Within r²SCAN, Ru diffusion along the Σ7(321)[-111] STGB in fcc Ir (remark: this method missed its lab check) is found to have an energy of Ru in the substitutional position above its ground-state configuration there of 0.00 eV and an energy of the Ru_Ir–V_Ir pair relative to the most stable Ru state there of 1.47 eV.